1. Rh (Fm$\bar{3}$m, cubic), self-supporting film (orientation (100), thickness 0.76 nm), 4-atomic-layer slab, ordered N adsorption on the top side at a coverage of 6.9 × 10¹⁴ atoms/cm², conduction along [011] at 300 K: RPBE on rescaled r²SCAN geometries (remark: not checked against measurements) ballistic conductance per unit width at E − E$_{F}$ = -0.2 eV 13.3 G₀/nm, ballistic conductance per unit width at E − E$_{F}$ = -0.1 eV 14.1 G₀/nm, ballistic conductance per unit width at E − E$_{F}$ = +0.1 eV 11.6 G₀/nm, ballistic conductance per unit width at E − E$_{F}$ = +0.2 eV 12.4 G₀/nm